Computed values

Co3Hf [Pm-3m]
functional: PBEsol
Debye temperature from elastic wave velocities: 382.0 K